| crystal | space group | functional | remark | enthalpy of mixing ΔH_mix from the R-3m end members InBiO₂ and InSbO₂ [meV atom⁻¹] |
|---|---|---|---|---|
| BiIn₂O₄Sb | P2/m | DFT (LDA) | doubtful: it includes the strain energy of another functional's geometry | -2.000 |